Ba3Ti2SnO9 [Cmmm]
functional: r²SCAN+D3(BJ)-ATM
remark: doubtful
reciprocal of the direction-averaged inverse hole effective mass: 1.236 m₀

Ni2AlSb [P4mm], (100) plane strained biaxially by +3%
functional: MACE-MPA-0 (machine-learned potential)
average volume per atom: 15.1 Å³ per atom

VMnAs [P4/nmm], (100) plane strained biaxially by +1.5%
functional: DFT-PBEsol
remark: doubtful: the cells may differ in a second way, such as a distortion that only some of them made, so their differences needn't come from the stated change
total magnetic moment per atom: 0.70 μ_B/atom

Co3NiSi4 [R3], (0001) plane strained biaxially by -1.5%
functional: PET-OMat-S (machine-learned potential)
E(ε) − E(0): 6.597 meV atom⁻¹
mean in-plane stress σ∥ (positive = tensile): -6.422 GPa

Zr2CrSi6 [C222], -1.2% biaxial strain in the (100) plane
functional: DFT-PBE
lattice constant a: 4.830 Å
cell length b: 8.433 Å
lattice parameter c: 6.582 Å
density ρ: 4.992 g/cc
average nearest-neighbour interatomic distance: 2.533 Å
d_min(Zr–first shell): 2.629 Å

Co2PdNiGe4 [Pm]
functional: DFT-PBE
electronic DOS in a window of about ±0.2 eV centered on the Fermi energy: 0.319 states/eV per atom

Ti3VO8 [C2/m], (100) plane strained biaxially by +1.5%
functional: LAK
largest atomic spin magnetic moment: 0.967 Bohr magnetons

InGaSSe [P-3m1], +3.6% biaxial strain in the (0001) plane, other dimensions held
functional: PBE+D3(BJ)
E(ε) − E(0): 18.45 meV atom⁻¹
mean in-plane stress σ∥ (positive = tensile): 3.094 GPa